First-principles data

SiGe5N8 [I-4], +2% biaxial strain in the (001) plane, other dimensions held
functional: r2SCAN
me*: 0.22 m_0

trigonal Se [P3_121], uniaxial strain ∥ [11-20]: +2%, transverse dimensions constant
functional: MACE-MPA-0+D3(BJ) (machine-learned potential)
total energy per atom referenced to zero strain: 0.885 meV atom⁻¹
σ_uniaxial (tensile > 0): 0.481 GPa

SnSi5C6 [P3m1]
functional: GFN1-xTB (tight binding)
lowest optical-branch frequency at the BZ center (negative for an imaginary mode): 80.10 1/cm

MgCdZnO3 [P3m1], uniaxial strain ∥ [1-100]: +1.5%, transverse dimensions constant
functional: PBE0
theoretical bandgap: 3.15 eV

KNa2AsO4 [I-42m]
functional: PBEsol
me*: 0.45 m_0

Li7TaO6 [R3], -1.5% uniaxial strain along [0001]
functional: LDA
⟨ε⊥⟩: 0.464 %

NbTi3Si2Ge2 [Pmmm], ε_[010] = +1.5%, uniaxial
functional: PBE
remark: doubtful: the k-mesh, or the interpolation on it, may be too coarse
mean density of states in a window of roughly ±0.2 eV centred on EF: 0.604 states/eV per atom

SnSi3Ge4 [P3m1]
functional: PBE
formation enthalpy: 0.08 eV/atom

HfTeF2 [P4/mmm]
functional: WC
remark: without LO-TO splitting
highest-frequency Γ mode without LO–TO splitting: 442 1/cm

33R-SiC, ε_[0001] = -0.8%, uniaxial
functional: PBEsol
a-axis lattice constant: 3.081 Å
unit cell dimension c: 82.42 Å
crystallographic density Dx: 3.242 g/cm^3
mean distance to the closest neighbouring atom: 1.880 Å
shortest C–neighbor distance in the first coordination shell: 1.878 Å
first-shell C bond distance (max.): 1.885 Å
experiment: unstrained SiC (2H wurtzite, P63mc): density 3.2 g/cm³ (single crystal, X-ray density, X-ray diffraction); unstrained SiC (33R, R3m): a = 3.073, c = 82.94 Å

TeSnO4 [Cmmm]
functional: PBEsol
average volume per atom: 13.4 A^3/atom

Y2AlN3 [P-3m1], external pressure of 8 GPa
functional: PW91
me*: 0.26 m_0